Simulation summary

DFT-HSE06 run on In_Hf near the a-HfO2/a-In3GaZn2O8 interface, 1.2 Å into the amorphous HfO2 from interface 1, at a site bonded to 6 O (remark: one site in one model; one charge is only metastable; the glass itself may hold the carrier; this method missed its lab check) finished: vertical level above valence band of amorphous In3GaZn2O8 (charge 0 to -1) = 1.12 eV, relaxation energy after the vertical transition (charge 0 to -1) = 1.38 eV, mass-weighted displacement ΔQ between the charge states (0/-1) = 4.4 amu^½ Å